A two-dimensional crystal of monoclinic NiNb₂S₄Se₂ (C2/m, No. 12) (1 ML) was studied in SG4, where its N(E) within ~0.2 eV of E_F equals 0.199 states/eV per atom.
Within r2SCAN meta-GGA, a (100) slab of tetragonal palladium copper phosphide (Pd₇CuP₂) (I4/mmm, No. 139) (3.9 Å thick film) (remark: doubtful) is found to have a N(E) within ~0.2 eV of E_F of 0.315 states/eV per atom.